Computed values

Compound, Space group, System, Functional, Result
delafossite CuAlO2, R-3m, +1.5% (10-10) biaxial strain, PBEsol+DMFT, computed band gap 3.8 eV
SrAlPd2Ga, I-4m2, using the SrMgPd2Ga cell parameters, WC, density of states within about 0.2 eV of the Fermi level 0.495 states/eV per atom